LDA run on trigonal Hf₃Zr₂S₆Se₄ [P3m1, #156], lanthanum incorporated on the zirconium sublattice (LaZr) (next to 6 S), 1 in 6 (remark: doubtful: it includes the strain energy of another functional's geometry) finished: ΔE_sub = 0.79 eV
PBEsol run on stannite Cu₂ZnGeS₄, tin incorporated on the copper sublattice (SnCu), 1 in 10 finished: ΔE_sub = 2.26 eV
r2SCAN run on Nb4VC2N3 [P3m1], Fe substituting for V, 1 in 4 finished: ΔE_sub = 2.38 eV
PBEsol run on cubic Mn₇Co [Fm3̄m, #225], nickel incorporated on the cobalt sublattice (NiCo), 1 in 4 finished: ΔE_sub = 0.06 eV
TM run on rhombohedral Cd₅Zn₂Se₇ [R3m, #160], tellurium incorporated on the selenium sublattice (TeSe) (site 3 of 7), 1 in 21 (remark: doubtful: it includes the strain energy of another functional's geometry) finished: ΔE_sub = 0.31 eV
PBEsol run on tetragonal UFe₂P₂ [I4/mmm, #139], ruthenium incorporated on the iron sublattice (RuFe), 1 in 10 finished: ΔE_sub = 0.47 eV
HSE06 run on orthorhombic Cu₂ZnSiS₄, iron incorporated on the copper sublattice (FeCu), 1 in 8 (remark: doubtful: it includes the strain energy of another functional's geometry) finished: ΔE_sub = 0.47 eV
r2SCAN-L run on Ruddlesden–Popper Ba₃Sn₂O₇, iron incorporated on the tin sublattice (FeSn), 1 in 4 (remark: doubtful: it includes the strain energy of another functional's geometry) finished: ΔE_sub = 1.80 eV
MACE-MPA-0+D3(BJ) (machine-learned potential) run on In7As5Sb2 [Cm], S substituting for As (site 1 of 5), 1 in 15 finished: ΔE_sub = -0.40 eV
r2SCAN run on tetragonal Sr₃Ni₄Sb₄ [I4̄2m, #121], calcium incorporated on the strontium sublattice (CaSr), 1 in 9 finished: ΔE_sub = 0.01 eV
rVV10 run on tetragonal TaSiTe [P4/nmm, #129], bromine incorporated on the tellurium sublattice (BrTe), 1 in 8 finished: ΔE_sub = -0.03 eV
PBEsol run on monoclinic Cs₂K₂OsO₄ [C2/m, #12], antimony incorporated on the osmium sublattice (SbOs), 1 in 4 finished: ΔE_sub = 0.37 eV
LDA run on orthorhombic FeAl₆ [Cmcm, #63], cobalt incorporated on the aluminum sublattice (CoAl) (site 3 of 3), 1 in 24 (remark: doubtful: it includes the strain energy of another functional's geometry) finished: ΔE_sub = 0.10 eV
PBEsol run on monoclinic BiSbAs₂ [Pm, #6], silicon incorporated on the arsenic sublattice (SiAs) (next to 2 Bi and 4 Sb), 1 in 16 finished: ΔE_sub = 0.70 eV
r2SCAN+rVV10 run on rhombohedral BaIrNiCu [R3m, #160], cobalt incorporated on the iridium sublattice (CoIr), 1 in 8 finished: ΔE_sub = 0.74 eV
r2SCAN+rVV10 run on ZrTiSe4 [P2/m], Mg substituting for Ti, 1 in 4 finished: ΔE_sub = 2.13 eV
PET-OMat-S (machine-learned potential) run on trigonal TiTa₂V₃C₃ [P3m1, #156], iron incorporated on the vanadium sublattice (Fe_{V}) (site 1 of 3), 1 in 12 finished: ΔE_sub = 0.93 eV
r2SCAN run on L10 NiFe [P4/mmm, #123], silver incorporated on the iron sublattice (AgFe), 1 in 16 finished: ΔE_sub = 1.44 eV
HSE06 run on RuAsO4 [I41md], S substituting for O (next to 2 As and 1 Ru), 1 in 16 (remark: doubtful: it includes the strain energy of another functional's geometry) finished: ΔE_sub = 3.18 eV
PET-OMat-S (machine-learned potential) run on SrNi2Zn3 [P6/mmm], Pd substituting for Ni, 1 in 12 finished: ΔE_sub = -0.83 eV
AM05 run on monoclinic Cs₃GaP₂ [P2₁/c, #14], mercury incorporated on the gallium sublattice (HgGa) (site 1 of 2), 1 in 8 (remark: doubtful: it includes the strain energy of another functional's geometry) finished: ΔE_sub = 1.22 eV
r2SCAN+SOC run on ScNi2Al2 [P4/nmm], Ta substituting for Sc, 1 in 8 (remark: doubtful: it includes the strain energy of another functional's geometry) finished: ΔE_sub = 1.56 eV
PBEsol run on MgCd2S3 [Immm], Se substituting for S (site 2 of 2), 1 in 15 finished: ΔE_sub = 0.32 eV
PBEsol run on SrRhPdP2 [I-4m2], In substituting for Pd, 1 in 5 finished: ΔE_sub = 1.93 eV